Crystal; Space group; Case; Theory; Remark; Result
CH3N(CH2)CHCN(CH3)CH3* on Co(0001); -; -; r2SCAN+rVV10//rev-vdW-DF2; the same calculation in rev-vdW-DF2 missed its lab check; formation energy (against CH4(g), NH3(g) and H2(g)) 6.33 eV
alpha-quartz O2Si; P3221, no. 154; pair made of As at the Si position and N at the O position, q = -1, S = 1/2, approximately C1 symmetry; PBEsol on HSE06 geometries; this charge is never the stable one; "net spin on all the As atoms 0.35 electrons; net spin on all the N atoms 0.11 electrons; net spin on all the O atoms 0.51 electrons; net spin on all the Si atoms 0.03 electrons"
solid C6H18Ge2S (SMILES [CH3][Ge]([CH3])([CH3])[S][Ge]([CH3])([CH3])[CH3]); -; molecular crystal, space group C2/c, Z = 2 in the primitive cell, hypothetical structure based on the Si analogue; rev-vdW-DF2; "this method missed its lab check on differences between like compounds; this functional's sublimation energies depend on the pseudopotentials"; "static sublimation energy (no vibrations) 81.2 kJ/mol; sublimation enthalpy at 298 K 76.5 kJ/mol; energy to separate the crystal into unrelaxed molecules 85.1 kJ/mol; energy change of a free molecule on relaxing from its shape in the crystal -3.8 kJ/mol"
AlN(0001) with 75% NH2 and 25% NH3 on the top-layer Al sites; -; "F atom (in C5HF6O2, which has no bond to the surface; bonded to C; one of 6 alike) of reacted hexafluoroacetylacetone (enol) (split into C5HF6O2 (with no bond to the surface) and H (on N)), 1.00 nm⁻² coverage"; r2SCAN+rVV10; "the slab has an unscreened polarization field; other products may be lower"; "bond length F-C 1.34 Å; height above the adsorbate-free surface's top heavy atom 3.1 Å"
AlAu; P21/m, no. 11; interstitial C atom, β = 92°; r2SCAN; "not checked against measurements; may depend on the cell's size"; "formation energy relative to that of C's most stable site (extreme Au-rich limit, where a native defect costs no energy) 0.09 eV; formation energy relative to that of C's most stable site (extreme Al-rich limit, where a native defect costs no energy) 1.06 eV; formation energy relative to that of C's most stable site (chemical potentials midway between their two extremes) 0.57 eV"
NiCl2(10-14); -; reaction Ni* + Cl* + Hhfac(g) → Ni(hfac)* + HCl(g) at a top Ni atom (originally bonded to 5 Cl), lateral cell area of 1.44 nm²; HSE06-D3(BJ)//r2SCAN+rVV10; not checked against measurements; reaction energy of the ligand's uptake 0.54 eV
diamond cubic Si; Fd-3m; Ge on Si's site next to N on Si's site, in its lowest form at each charge; r2SCAN; -; "lowest principal value of the elastic dipole (positive if it expands the crystal) (charge +1, Fermi level at the valence band top) -13.9 eV; middle principal value of the elastic dipole (positive if it expands the crystal) (charge +1, Fermi level at the valence band top) -13.9 eV; highest principal value of the elastic dipole (positive if it expands the crystal) (charge +1, Fermi level at the valence band top) -10.9 eV"
the gas-phase ion-pair formation e⁻ + TaOCl2 → TaOCl⁺ + Cl⁻ + e⁻; -; -; r2SCAN-D4//ωB97X-D3(BJ); not checked against measurements; thermochemical threshold energy at 0 K 9.66 eV
IrCl⁻ formation through loss of neutral OH in DEA to gaseous IrCl(OH); -; -; r2SCAN-D4//ωB97X-D3(BJ); "not checked against measurements; a ground state's spin is unsure"; thermochemical threshold energy at 0 K 2.04 eV
the aqueous equilibrium [In(H2O)6]³⁺ + C3H5NO2S²⁻ ⇌ [In(C3H5NO2S)(H2O)4]⁺ + 2 H2O; -; ligand, in any protonation state: L-cysteinate; r2SCAN-D4/SMD//B3LYP-D4 with no outer waters; "the same calculation in ωB97M-V/SMD missed its lab check; the method's mean absolute error on like measurements is 8.8 log units"; log10 of the binding constant at 25 °C 39.3
Ir(111) slab with a single Pt-for-Ir substitution at 2.2 Å depth; -; -; r2SCAN+rVV10 on rescaled rev-vdW-DF2 geometries; the same calculation in rev-vdW-DF2 missed its lab check on pure metals; "substitution energy (Pt taken from solid Pt, Ir returned to solid Ir) 0.30 eV; segregation energy (from the like site 4.4 Å deep, negative if this site is favored) 0.08 eV"
InGaZnO4 in a low-density amorphous state at 5.24 g/cm³; -; Zn atom (bonded to 4 O at 1.92 to 2.01 Å), defect-free quenched configuration #8; HSE06 on r2SCAN geometries; "such values missed their lab check; a learned potential made the glass"; quadrupole coupling C_Q of ⁶⁷Zn 18.3 MHz